| Formula | Symmetry | Case | Functional | Remark | Isotropic ⁶⁹Ga hyperfine coupling a [MHz] | Axial ⁶⁹Ga hyperfine coupling b (A∥ = a + 2b) [MHz] |
|---|---|---|---|---|---|---|
| wurtzite gallium mononitride | - | Zn replacing Ga (Zn_Ga), charge 0, spin 1/2, about Cs symmetry, nucleus: Ga with 4 N at 1.93 to 1.96 Å, 5.0 Å from the atom with the most spin, mean of 2 alike | r²SCAN on HSE06 geometries | the isotropic part lacks core polarization; in a test radical the isotropic part was over 25% off the all-electron value | -24.0 | 2.90 |
| beta-gallia | - | native O interstitial (O_i), charge +1, spin 1/2, about C1 symmetry, nucleus: Ga with 4 O at 1.83 to 1.88 Å, 2.84 Å from the atom with the most spin | PBEsol on HSE06 geometries | the isotropic part lacks core polarization | -7.26 | 0.31 |
| zinc-blende GaP | F-43m | interstitial Ga, charge 0, spin 1/2, about Cs symmetry, nucleus: Ga with 4 P at 2.33 to 2.38 Å, 2.93 Å from the atom with the most spin | r²SCAN on HSE06 geometries | this charge is never the stable one; the state is in doubt; the isotropic part lacks core polarization; in a test radical the isotropic part was over 25% off the all-electron value | 77.3 | 0.46 |
| zinc-blende gallium monoarsenide | - | C interstitial (C_i), charge +1, spin 1/2, about C2v symmetry, nucleus: Ga with 1 C at 1.90 Å and 2 As at 2.36 Å, 1.9 Å from the atom with the most spin | r²SCAN on HSE06 geometries | the isotropic part lacks core polarization; in a test radical the isotropic part was over 25% off the all-electron value | -107 | -2.19 |
| rutile TiO2 | P42/mnm | Ga on Ti's site, charge 0, spin 1/2, about C1 symmetry, nucleus: Ga with 6 O at 1.93 to 2.04 Å, part of the defect, 2.04 Å from the atom with the most spin | r²SCAN on HSE06 geometries | the isotropic part lacks core polarization; in a test radical the isotropic part was over 25% off the all-electron value | -56.9 | -0.89 |
| monoclinic InGaZnO4 (indium gallium zinc oxide) | P2/m | antisite Zn on the Ga sublattice neighboring Al replacing Ga (Zn_Ga–Al_Ga), Ga and Zn ordered in rows, charge 0, spin 1/2, about Cs symmetry, nucleus: Ga with 5 O at 1.88 to 2.19 Å, 4.06 Å from the atom with the most spin, mean of 2 alike | r²SCAN on HSE06 geometries | the isotropic part lacks core polarization; in a test radical the isotropic part was over 25% off the all-electron value | -4.60 | 0.21 |